First-principles data

Crystal & Symmetry & System & Theory & Remark & Result \\
\hline
gaseous IrO2Cl2⁺ & - & singlet, cation of: dichlorodioxoiridium & B2GP-PLYP-D3(BJ)//ωB97X-D3(BJ) & - & E_el(S = 1) − E_el(S = 0) 1.13 eV \\
bare Ir(111) & - & C atom (bonded to 3 H and Si; one of 2 alike) of intact adsorbed SiMe2(NMe2)2, coverage 0.98 per nm² & RPBE ΔSCF on r²SCAN+rVV10 geometries & not checked against measurements; the hole is probably overscreened in this small cell & C 1s core-level shift relative to C bonded to 3 H and Si in gas-phase SiMe2(NMe2)2 after adding the work function of the adsorbate-free surface 0.18 eV \\
reaction CoCp(CO)* → Co(Cp)* + CO* on Co/Si-terminated CoSi(100) & - & - & harmonic transition-state theory on r²SCAN+rVV10//rev-vdW-DF2 & the same calculation in rev-vdW-DF2 missed its lab check on barriers; the slab's lower magnetic state isn't used & log10 of the forward rate coefficient in s⁻¹ at 200 °C 9.5; log10 of the forward rate coefficient in s⁻¹ at 300 °C 10.0; log10 of the forward rate coefficient in s⁻¹ at 400 °C 10.4; log10(k_rev/s⁻¹) at 300 °C, per site at unit coverages 3.5 \\
gas-phase reaction LaCl3(C2H4) → LaCl3 + C2H4 & - & - & CCSD(T)//PBE0-D3(BJ) & not checked against measurements & BDE at 298 K 63.5 kJ mol⁻¹ \\
gaseous CuF(dmap) & - & name: (1-dimethylamino-2-propoxo)fluorocopper & binary-encounter-Bethe (BEB) theory on Hartree-Fock orbitals with an ωB97M-V threshold & not checked against measurements; Hartree-Fock's electronic state may differ from DFT's & total EI cross section (10 eV) 0.134 Å²; total EI cross section (12 eV) 0.424 Å²; total EI cross section (15 eV) 1.36 Å²; total EI cross section (20 eV) 4.68 Å²; total EI cross section (30 eV) 10.5 Å²; total EI cross section (50 eV) 16.3 Å² \\
Cu2O(100) with 5.6 bridging OH per nm² (a model of copper's native oxide) & - & reaction Ru(tmm)(CO)3 → Ru(tmm)(CO)2* + CO (Ru(tmm)(CO)3 = tricarbonyl(trimethylenemethane)ruthenium) at a full inhibitor layer of acetylacetone (enol) (bound by Hacac + OH* → C5H7O2* + H2O; 2.8 per nm²), less one molecule per cell,, 1.43 nm² cell & HSE06-D3(BJ)//r²SCAN+rVV10 & not checked against measurements; from a constrained structure, not a true saddle & transition-state energy relative to the separated reactants 1.47 eV; transition-state energy relative to the adsorbed state 2.18 eV; shift of the transition-state energy by the inhibitor, inhibited less uninhibited surface, each at its best site 0.45 eV \\
bcc Mo(110) / 45.5 O atoms per nm² / hcp Ru(0001) junction & - & from bottom to top, interface supercell of 14:15 surface cells, strain no more than 1.4%, close-packed rows 11° off those of the crystal before & PBEsol + Landauer transport & the same calculation in r2SCAN missed its lab check on sharp joins of pure metals; an idealized interface; its magnetic state is unsure; a lower structure may exist & ASR (area-specific resistance) 6.45 fΩ m²; average reflection probability R for electrons incident from the lower Mo side 88.6 %; ⟨R⟩ for electrons impinging from the top Ru lead 91.6 %; Landauer G/A 0.1397 ×10¹⁵ S/m² \\
a free-standing (111) film of 5 cation layers cut from polar orthorhombic (Pca21) Hf0.5Zr0.5O2 & - & polar axis c, Hf and Zr in alternate planes, with 1 × (O replaced by N on the positive face and H⁺ added on the negative face) per 45 Å² cell & r²SCAN+rVV10 & not checked against measurements & mean distance from OH to its 2 neighboring cations at the surface with negative polarization charge 2.20 Å; mean q_Bader of OH bound to 2 cations (P− surface) -0.71 e \\
the reaction SiN(CH3)2* → N(CH3)2* + Si* on Si-terminated hexagonal MoSi2(10-11) & - & - & harmonic transition-state theory on rev-vdW-DF2 & this method missed its lab check on barriers & log10 of the forward rate coefficient in s⁻¹ at 200 °C 3.7; log10 of the forward rate coefficient in s⁻¹ at 300 °C 5.2; log10 of the forward rate coefficient in s⁻¹ at 400 °C 6.2; log10(k_rev/s⁻¹) at 300 °C, per site at unit coverages 6.2 \\
interstitially incorporated O₂ molecule in amorphous indium-zinc oxide (In:Zn molar ratio of 5:1) & - & site beside a cavity, triplet O₂ when q = 0, no metal–O bond at either end & DFT-HSE06 & a learned potential made the glass; not checked against measurements, and a related check on crystals missed; one site in one model; includes a lasting rearrangement of the glass & effective two-electron correlation energy (U_eff) 0.18 eV \\
NO-covered Al-terminated γ-TiAl(110) & - & slab area 1.37 × 10⁻¹⁴ cm² per cell & rev-vdW-DF2 & at best metastable in rev-vdW-DF2 & work function at a coverage of 4.4 per nm² 5.50 eV; mean Bader partial charge summed over each adsorbate, at 4.4 adsorbates per square nanometer -2.20 e; work function at a coverage of 9.5 per nm² 5.90 eV; mean Bader partial charge summed over each adsorbate, at 9.5 adsorbates per square nanometer -1.92 e \\
dissociative attachment process e + IrClBr₂ → Br⁻ + IrClBr in the gas phase & - & - & ωB97M-V//ωB97X-D3(BJ) & not checked against measurements & thermodynamic energy threshold E_thr at 0 K -1.42 eV \\
gaseous CH3NC(CH3)NCO & - & - & PBE0-D3(BJ) & - & carbon-hydrogen bond length 1.09 Å; shortest C-N distance 1.210 Å; maximum carbon–nitrogen bond distance 1.44 Å; C-C distance 1.49 Å; carbon-oxygen bond length 1.16 Å \\
a-Si₃N₄ with 4.3 NH₂/nm² and 4.3 NH/nm² & - & methoxytrimethylsilane adsorbed, 1.16 nm² of surface per supercell & transition-state theory on HSE06-D3(BJ)//r²SCAN+rVV10 & not checked against measurements; one patch of a glass that a learned potential made; the slab has a lower form & Arrhenius E_des for intact molecular desorption at 250 °C 0.66 eV; log10 of the rate constant for non-dissociative desorption in s⁻¹ at 150 °C 9.4; log10 of the rate constant for non-dissociative desorption in s⁻¹ at 250 °C 11.0; log10 of the rate constant for non-dissociative desorption in s⁻¹ at 350 °C 12.0; log10 of the rate constant for non-dissociative desorption in s⁻¹ at 450 °C 12.7 \\
gaseous MnBr(CO)2 & - & name: bromodicarbonylmanganese & PBE0-D3(BJ)//ωB97X-D3(BJ) & not checked against measurements & ionization energy without geometry relaxation 7.63 eV; first adiabatic ionization energy 7.17 eV; E(neutral) − E(anion) with both at the neutral equilibrium geometry 1.39 eV \\
TaSi₂ & P6₂22 & magnesium diffusion by exchange with a vacancy, substitutional on the Si site, paired with V_Si & optB86b-vdW on r²SCAN geometries & not checked against measurements; activation energies built on it missed their lab check & migration energy along [001] 0.88 eV; upper limit on the migration energy for diffusion in all three dimensions 1.27 eV; energy of the highest solute–vacancy exchange transition state above the lowest-energy solute–vacancy pair 0.46 eV \\
product complex of the gas-phase reaction Si(OCH3)3(CH2CH2CH3) + B(OH)(OSiH3)2 → Si(OCH3)2(CH2CH2CH3)(OB(OSiH3)2) + CH3OH & - & singlet; second reactant: a molecular model of boron's hydroxyl; surface modeled: silica & ωB97M-V//ωB97X-D3(BJ) & not checked against measurements & H − H(separated reactants) at 298 K -43.2 kJ mol⁻¹ \\
self-supporting (100)-cut sheet of tetragonal anatase (I41/amd) TiO₂ made up of 4 layers of cations & - & bare surfaces & one-shot HSE06 on r²SCAN+rVV10 orbitals and geometries & not checked against measurements; the k-mesh can miss a band edge & ionization energy averaged over both surfaces 8.20 eV \\
LaIrSi & P2₁3 & geometry optimized at the r²SCAN level & r²SCAN + Boltzmann transport with a constant mean free path & not checked against measurements & [ρ(B) − ρ(0)]/ρ(0) (orbital, B ⊥ J, mean of three axes, Bλ = 100 T nm) 0.79 %; [ρ(B) − ρ(0)]/ρ(0) (orbital, B ⊥ J, mean of three axes, Bλ = 1000 T nm) 38 %; ordinary (orbital) longitudinal magnetoresistance averaged over three axes at a field–mean-free-path product of 100 T nm 0.35 %; ordinary (orbital) longitudinal magnetoresistance averaged over three axes at a field–mean-free-path product of 1000 T nm 8.9 % \\
HfAl & Cmcm & interstitial C & RPBE & not checked against measurements & ΔE_f relative to the most stable C site (Hf-rich limit set by E_f = 0 for a native defect) 0.00 eV; ΔE_f relative to the most stable C site (Al-rich limit set by E_f = 0 for a native defect) 0.00 eV; ΔE_f relative to the most stable C site (midpoint chemical potentials) 0.00 eV \\
surface reaction RuCl₂(CO)₃* + AlCl₂* ⟶ RuCl(CO)₃* + AlCl₃* on the Al-terminated RuAl(100) slab & - & - & rev-vdW-DF2 & this method puts whole depositions too far uphill & ΔE of reaction with adsorbates at infinite separation -1.27 eV \\
TiO₂ in the rutile structure with Ga on 2 of the Ti sites and 1 O site left vacant in 8 formula units & - & (101) layer lattice-matched by strain to SnO₂, lowest in energy of the arrangements tried, space group P1, parent rutile cell axes, single domain under constant strain at 0 K & DFT-PBEsol & the same calculation in r2SCAN+rVV10 missed its lab check; for one orientation of the dopants; the cell is polar, so this may be a frozen ferroelectric's response; undoped rutile TiO2 comes out much too soft & secant permittivity along the film normal between ±1 MV/cm 54.9; induced out-of-plane polarisation at a field of 1 MV/cm, in the stiffer sense 4.47 μC/cm²; ESD (1 MV/cm, field normal to film, stiffer sense) 2.19 J/cm³ \\
SiCl₄(ads) on clean Ru(101̄0) & - & coverage 1.09 per nm², reacted: split into SiCl2 (on Ru) and 2 × Cl (on Ru), 2 Si-Cl bonds opened & vdW-DF2 & the same calculation in r2SCAN+rVV10 missed its lab check; other products may be lower & reactive adsorption energy relative to the gas-phase molecule (negative = exothermic) -2.87 eV \\
amorphous phase of La₂Si₂O₇ & - & reaction Si-O + H2O → Si-OH + H-O of one molecule with one Si-O bond, local environment of one typical 1.59 Å bond: 4 O around the attacked Si, 1 Si and 2 La around the leaving O, whose remaining bonds make 95° and 119° with that bond & PBE0-D3(BJ) on r²SCAN+rVV10 geometries & the same calculation in r2SCAN+rVV10 missed its lab check on reaction energies; a learned potential made the glass; other bonds change too; the search is unsure in glasses with a metal; the attacked bond doesn't fully break & reaction energy relative to the gas-phase molecule and the pristine glass (negative = exothermic) 0.61 eV \\
the gas-phase dissociation GaMe(NiPr2) → GaMe + NiPr2 & - & - & r²SCAN-D4//ωB97X-D3(BJ) & not checked against measurements & bond dissociation energy at 0 K 1.50 eV \\
gas-phase reaction Ru(PhEt)(cod) → Ru(cod) + PhEt & - & PhEt: ethylbenzene, cod: 1,5-cyclooctadiene & PBE0-D3(BJ) & not checked against measurements & BDE at 298 K 244.9 kJ mol⁻¹; molar reaction entropy Δ_rS_m at 298 K and 1 bar 204 J/(mol K) \\
RP Sr₂TiO₄ & - & I4/mmm structure at its equilibrium lattice parameters & r²SCAN+rVV10 & not checked against measurements & relative contribution of O orbitals to the VB edge 0.97; relative contribution of Ti orbitals to the CB edge 0.95 \\
amorphous ternary oxide containing gallium and zinc in a mole ratio of 5 to 1 & - & O atom (neighbours Ga at 1.88 Å (which has 4 O), Ga at 1.89 Å (3 O), Ga at 1.95 Å (5 O); 3.02 Å from the defect) at an O vacancy (charge +1; the missing O was bonded to 2 Ga and 1 Zn; nearest metals Ga at 1.9 Å, Ga at 2.0 Å, Zn at 2.5 Å, Ga at 3.0 Å and Ga at 3.2 Å) & HSE06 on r²SCAN geometries & a learned potential made the glass; this form is never the stable one in HSE06 & s-orbital spin population in the atom's PAW sphere 0.008 electrons; p component of the local spin magnetization in the PAW sphere 0.040 electrons \\
(CH3)3CN adsorbed on Mo(110) precovered with 10.7 O per nm² & - & 1.12 nm² cell & RPBE//rev-vdW-DF2 & the same calculation in rev-vdW-DF2 missed its lab check on clean surfaces; the layer has a lower arrangement that the search missed & formation energy relative to CH₄(g), NH₃(g) and H₂(g) 2.83 eV; E_ads − E_ads(clean surface), positive if weaker 0.32 eV \\
gas-phase ion-pair formation e⁻ + BF3(OMe2) → BF3⁻ + Me2O⁺ + e⁻ & - & - & B2GP-PLYP-D3(BJ)//ωB97X-D3(BJ) & not checked against measurements & thermodynamic energy threshold E_thr at 0 K 10.99 eV \\
Ta₂AlC & P6₃/mmc & cobalt replacing tantalum & optB86b-vdW on r²SCAN geometries & not checked against measurements & Co impurity formation energy, referenced to bulk Co and bulk Ta 2.14 eV \\
cleavage of the Ga–N bond by H₃PO₄ in water for the GaCl₂(H₂O)-NH₂ cluster model of GaN & - & 3 additional explicit water molecules, 1 M etchant, pathway in which the metal first binds the incoming group & PBE0-D3(BJ)/SMD//B3LYP-D4 & this method missed its lab check; includes the metal's uptake of water; the metal may hold too few waters & ΔG of the reactant complex vs. separated reactants (25 °C) 10.8 kJ mol⁻¹; ΔG of the intermediate vs. separated reactants (bond intact, new ligand other than H2O on the metal, 25 °C) -13.7 kJ mol⁻¹; Gibbs energy of the Ga–N cleavage transition state (TS2) at 25 °C measured from the reactants at infinite separation 48.8 kJ mol⁻¹; product-complex free energy at 25 °C, referenced to the free reactants -21.7 kJ mol⁻¹ \\